Task: estimate the r²SCAN result for interstitial O in loosely packed, low-density amorphous InGaZnO4 (5.24 g/cm³) (remark: a learned potential made the glass; not checked against measurements; it may sooner change its charge at some sites; a lower hop is often missed; the sites that gave a value needn't be typical).
Answer: standard deviation over sites of the lowest single-hop barrier (charge -2, the spare oxide ion moves on) 0.39 eV

Task: estimate the DD-PBE0 result for the F_O defect in a-In-Zn-O (In/Zn = 2/1) (remark: a learned potential made the glass; not checked against measurements; a lower hop is often missed; one hop doesn't show how mobile it is; the sites that gave a value needn't be typical).
Answer: site-to-site σ of the lowest single-hop barrier, F moving in charge state +1 0.31 eV